Calculated properties

Ca3Nb4O12F2 [R-3m] by HSE06 hybrid DFT => calculated Eg 4.2 eV
ZnZr6N4 [Cmcm] by revTPSS => formation energy per atom -1.5 eV/atom